We ran HSE06 on Zr_Ir⁰ in CaZrIr₂ intermetallic in P4/mmm (periodic cell with 32 atoms) and found that its electronic density of states near the Fermi level (within about 0.4 eV) is 0.353 states/eV per atom.
When Ge₂HfRu₃SiZr₂ in Amm2 is calculated with MACE-MPA-0 (machine-learned potential), the incompressibility is 210 GPa.
When a (100)-oriented surface of ordered In₀.₆Al₀.₄P in C2 (thickness t = 9.0 Å) is calculated with HSE06, the surface energy is 1.5 J/m².
We ran optB88-vdW on the (110) surface of MgZrPd2 in P4/mmm (9.1 Å film) and found that its WF is 4.1 eV.